Calculated properties

- Nb₂GaC MAX phase (P6₃/mmc): r2SCAN+rVV10 V/N 14 Å³/atom